Simulation summary

r²SCAN+rVV10 gives La2InBi5 (Cmmm, No. 65) a shear modulus G of 14.1 GPa, a tensile modulus of 39.0 GPa, a Poisson's ratio of 0.39, a theoretical density of 9.88 g/cm³, a K of 56.8 GPa and a universal elastic anisotropy index of 1.6.
r²SCAN predicts that PrRhGe3 (I4mm) has a CIE L* of 79, a colour parameter a* of 3, a color parameter b* of 2 and a CIELAB chroma C* of 4.
r²SCAN predicts that CaAgF6 (C2/m, No. 12) has a V_zz(Ag) of 13.4 ×10²¹ V/m², an EFG asymmetry parameter η at the Ag site of 0.30, a V_zz(Ca) of 2.34 ×10²¹ V/m², an EFG asymmetry parameter η at the Ca site of 0.42, a Ca quadrupolar coupling constant C_Q (absolute value) of 2.31 MHz and a highest zero-field quadrupole resonance frequency of the Ca nuclei of 0.486 MHz.
HSE06 gives BaB2Se4 (Cccm, No. 66) a theoretical energy gap of 2.54 eV.